First-principles data

formula	space group	case	functional	result
TiSi₂C₃	P3m1, #156	(0001) biaxial strain, ε∥ = +1.5%, ε⊥ = 0	PET-OMat-S (machine-learned potential)	total energy per atom referenced to zero strain 7.210 meV per atom; average in-plane stress (σxx + σyy)/2 (tensile > 0) 6.510 GPa
B3 AlP	-	(001) biaxial strain, ε∥ = +1%, ε⊥ = 0	PET-OMat-S (machine-learned potential)	total energy per atom referenced to zero strain 2.367 meV per atom; average in-plane stress (σxx + σyy)/2 (tensile > 0) 1.784 GPa
cubic perovskite CdCsF₃	Pm-3m, #221	-1% equibiaxial strain in (001)	rSCAN	total energy per atom referenced to zero strain 1.967 meV per atom; average in-plane stress (σxx + σyy)/2 (tensile > 0) -1.405 GPa
LiI	P63mc	+1.5% shear strain between [11-20] and [0001]	PET-OMat-S (machine-learned potential)	total energy per atom referenced to zero strain 0.108 meV per atom; shearing stress (τ) 0.073 GPa